Computed values

1. w-GaN:Sc with Sc at 25% of cation sites, located in every other (0001) cation plane, stress-free, Ga36Sc12N48 cell, lowest unconstrained path found for polarization reversal in 48 formula units: HSE06 on r2SCAN+rVV10 geometries (remark: not checked against measurements) barrier height for polarization switching 85.7 meV per formula unit
2. Si-doped polar orthorhombic HfO2 (Pca2₁) with Si on 6.25% of cation sites, clamped to the polar phase's (111) plane at -2% biaxial strain, in its own lowest orientation, one quasi-random Hf30Si2O64 cell: HSE06 on r2SCAN+rVV10 geometries (remark: not checked against measurements) theoretical energy gap (counting any defect levels) 6.14 eV
3. clean Ru(0001) surface, band of the torsion of CH3 bonded to N (the lower in wavenumber of 2 such; 4 modes per cell) at the reacting site after the step Hf(NMe2)4 → Hf(NMe2)3* + NMe2*, 1.0 nm² cell: rev-vdW-DF2 (remark: such values missed their lab check in r2SCAN+rVV10; the product may have lower forms) harmonic freq. (intensity-weighted avg.) 324 cm-1
4. the reaction CH3CHCHC* → CH2CHCHC* + H* on Ir(111): rev-vdW-DF2 (remark: not checked against measurements) ΔE of reaction with adsorbates at infinite separation -0.19 eV
5. isolated slab with 6 metal-atom layers built from bulk P21/c Hf0.5Zr0.5O2 in the (010) orientation, Hf and Zr in alternate planes, with 1 × (O replaced by 2 F) on each face per 27 Å² cell: one-shot HSE06 on r2SCAN+rVV10 orbitals and geometries (remark: this method missed its lab check; the k-mesh can miss a band edge) bulk-referenced ionization potential on the side with the higher vacuum level 9.01 eV, ionization energy from the bulk VBM at the surface with the lower vacuum level 8.74 eV
6. Co(PF2)(PF3)/CoAl(110) with mixed Al/Co termination: rev-vdW-DF2 (remark: some starts fell apart, so it may be short-lived) shortest Co(adsorbate)–Co(surface) bond length 2.22 Å, closest Co(ads)–Al(surf) contact 2.48 Å, closest P(ads)–Co(surf) contact 2.10 Å, largest Co-P bond length inside the adsorbate 2.05 Å, largest F-P bond length inside the adsorbate 1.61 Å
7. unbroken, regular Si-O bond in the vicinity of the a-SiO2-on-a-InGaZnO4 interface (model no. 2), 2.1 Å into the amorphous SiO2 from interface 1, total charge 0, reaction: Si-O + a free H atom → Si• + H-O: DFT (r2SCAN) (remark: one path at one site in one model; an end point may not be fully relaxed; the path dips below its end; not checked against measurements) energy difference between final and initial states, E_f − E_i 0.39 eV
8. amorphous In-Ga-Zn oxide (In:Ga:Zn = 3:1:2), In atom (neighbours O at 2.11, 2.14, 2.15, 2.22, 2.31 and 2.44 Å; nearest metal Ga at 3.03 Å; 2.78 Å from the defect) at interstitial H (charge +1; as a hydroxyl; nearest metals In at 2.6 Å, In at 2.7 Å, In at 2.8 Å, Ga at 2.8 Å and In at 2.9 Å): LAK ΔSCF on r2SCAN geometries (remark: not checked against measurements; a learned potential made the glass; without the cell's charged background, about 0.2 eV higher per unit of positive charge) In 3d core-level binding energy shift relative to the In average in the defect-free film 0.37 eV
9. SiMe3Cl adsorbed on Ge(100)-(2×1), with one OH and one H on each dimer, and every OH on the same side of the row, coverage 0.78 per nm², intact: r2SCAN+rVV10 (remark: not checked against measurements; at best metastable, as a reacted form is lower in r2SCAN+rVV10) adsorption energy (negative if bound) -0.53 eV
10. the reaction Al(N(CH3)2)F* → AlF* + N(CH3)2* on Al/Rh-terminated RhAl(110): rev-vdW-DF2 (remark: this method missed its lab check) activation energy from the adsorbed reactant 0.65 eV
11. organosilicate glass (SiCOH) in porous form (methyl:Si = 2:3, cell formula Si27C18O45H54), one Cl2 molecule, at one cell's bottleneck, centred 2.77 Å from the nearest atom of the undisturbed glass, closest contact Cl to H 2.62 Å: r2SCAN+rVV10 (remark: not checked against measurements; the glass is a bond-switching model; for the intact gas, which may also react with the glass; a lower path may be missing; the top is approximate, as no saddle converged) percolation barrier for permeation through the glass, measured from the free gas -0.24 eV, E_TS − E_min for diffusion (TS: highest point of the easiest path through the glass, min: lowest-energy site) 0.21 eV, zero-point energy correction to the permeation barrier 0.01 eV
12. aqueous F⁻ attack on cluster-modeled low-k organosilicate (Si(OSiH3)(CH3)2-OSiH3) with Si-O bond rupture, 3 further explicit waters, etchant at 1 mol/L, direct path with no adduct: r2SCAN-D4/SMD//B3LYP-D4 (remark: this method missed its lab check; a lower path may exist) Gibbs free energy barrier at 25 °C (largest rise from the reactants or any preceding minimum) 116.0 kJ/mol, log10 of the Eyring rate constant per bond (s⁻¹) at 25 °C and 1 M etchant -7.5
13. wurtzite AlN:Zn (12.5% of cation sites) with compensating N vacancies (4.17% of N sites), stress-free, one quasi-random Al42Zn6N46 cell: r2SCAN+rVV10 mean Z*_⊥(Al), perpendicular to c 2.52 e, mean Z*_zz of Al (z ∥ c) 2.66 e, mean Z*_⊥(Zn), perpendicular to c 1.59 e, mean Z*_zz of Zn (z ∥ c) 1.78 e, mean Z*_⊥(N), perpendicular to c -2.51 e, mean Z*_zz of N (z ∥ c) -2.66 e
14. bixbyite In2O3, Mo substituting for In, on the In site with 6 O neighbours at a mean 2.19 Å, net spin 0 μB at charge +3 and 1 μB at charge +2: DD-r2SCAN configuration coordinate displacement ΔQ for the +3/+2 transition 1.84 amu^½ Å, maximum ionic displacement between the +3 and +2 charge states 0.11 Å
15. substitutional Y_Zr defect at the (100) 180° domain wall of Pca2_1 ZrO2, with the tetragonal pattern kept and the polar layers in register, charge -1, defect at (0, 0, 0) of the non-polar parent's cell, one defect per 51 Å² of wall, wall moving with oxygen staying in its cation tetrahedron: LDA on r2SCAN+rVV10 geometries (remark: not checked against measurements; the fixed cell favours places midway through a step; depends on the cell's width; uncorrected for its images' field, which can attract the wall) activation energy of the single wall step that crosses the defect, taken in the easier direction 0.050 eV, harder-direction activation barrier for a domain-wall step across the defect 0.052 eV, ΔE_barrier for the DW to pass the defect, overall, easier direction 0.238 eV, overall barrier to wall passage through the defect, higher-barrier direction 0.241 eV
16. the gas-phase reaction Ru(allyl)2(cod) + H2 → Ru(allyl)H(cod) + propene, cod: 1,5-cyclooctadiene: transition-state theory on ωB97M-V//PBE0-D3(BJ) (remark: not checked against measurements; oxidative addition wasn't searched) log10 k_eff (s⁻¹) per molecule at 100 Pa co-reactant pressure and 200 °C -7.4, log10 k_eff (s⁻¹) per molecule at 100 Pa co-reactant pressure and 300 °C -5.3, log10 k_eff (s⁻¹) per molecule at 100 Pa co-reactant pressure and 400 °C -3.9
17. neutral Al–O bond hydrolysis in Al(OH)F(H2O)–OAl(OH)2(H2O) (Al2O3 cluster model) in water, 3 further explicit waters, in pure water, hydrolysis: ωB97M-V/SMD//B3LYP-D4 (remark: this method missed its lab check; includes the metal's uptake of water; the metal may hold too few waters; forms with a further bridge, which can be much lower, were left out) free energy of the pre-reaction complex with respect to the isolated reactants at 25 °C -17.2 kJ/mol, Gibbs energy of the transition state relative to the separated reactants (Al-O breaks and H transfer, 25 °C) 21.1 kJ/mol, ΔG of the product complex vs. separated reactants (25 °C) 4.7 kJ/mol
18. gas-phase abstraction Ru(Me-amd)2(CO)2 + H → Ru(CH3NC(CH2)NCH3)(Me-amd)(CO)2 + H2, Me-amd: N,N'-dimethylacetamidinate: ωB97M-V//ωB97X-D3(BJ) (remark: this method missed its lab check on transition metals' reaction enthalpies) 298 K reaction enthalpy -29.9 kJ/mol, ΔG_rxn (100 °C, 1 bar) -33.9 kJ/mol, ΔG_rxn (200 °C, 1 bar) -35.7 kJ/mol, ΔG_rxn (300 °C, 1 bar) -37.7 kJ/mol, ΔG_rxn (400 °C, 1 bar) -39.9 kJ/mol
19. Mo at the Σ11 (113)[1-10] symmetric tilt grain boundary in fcc Cu, substituting for Cu, 3.14 solute atoms per nm²: DFT (r2SCAN) shortest molybdenum-copper distance 2.56 Å, net Bader charge of the Mo solute atom 0.58 e, Δδ_n (normal expansion, relative to clean GB) 0.09 Å
20. the gas-phase dissociative ionization e⁻ + Zr(OMe)3(SMe) → Zr(OMe)3 + SMe⁺ + 2 e⁻: B2GP-PLYP-D3(BJ)//ωB97X-D3(BJ) (remark: not checked against measurements) 0 K thermochemical limit for the reaction 12.84 eV
21. Pca2_1 Hf0.5Zr0.5O2:(Al,Ge) with 6.25% Al and 3.12% Ge on the cation sublattice and 1.56% charge-compensating V_O on the O sublattice, stress-free, one quasi-random Zr15Hf14Al2GeO63 cell: hybrid DFT (HSE06) (remark: not checked against measurements; the polar phase is strongly distorted; uncertain, as one strain is very soft) K_VRH 183 GPa, shear modulus G (VRH) 80 GPa
22. O2 dissociation (O2* → 2 O*) on Rh(111) with 1.9 preadsorbed acac ligands per nm², 1.57 nm² cell, acac: acetylacetonate: r2SCAN+rVV10//rev-vdW-DF2 (remark: not checked against measurements; the slab's lower magnetic state isn't used) ΔE of reaction with adsorbates at infinite separation -2.71 eV
23. amorphous oxide with a metal composition of In:Ga:Zn = 10:1:1, In atom (bonded to 4 O; to 5 O without the defect; 2.14 Å from the defect) at an O vacancy holding one H (charge -1; as H on metal; the missing O was bonded to 3 In; nearest metals Ga at 1.6 Å, In at 2.1 Å, In at 2.1 Å, In at 2.2 Å and In at 3.9 Å): LAK on r2SCAN geometries (remark: such values missed their lab check, which had only other elements; a learned potential made the glass; it may ionize in a larger cell; metals trap two of the electrons, and in HSE06 such forms are almost never as stable as charge +1) quadrupole coupling constant C_Q of ¹¹⁵In 208 MHz
24. GSFE-curve midpoint (u/b = 0.5, b = 1/6[11-2]) on (111) in random fcc Cu0.917Pt0.083, without segregation: DFT (r2SCAN) (remark: rough) expansion normal to the fault plane 0.06 Å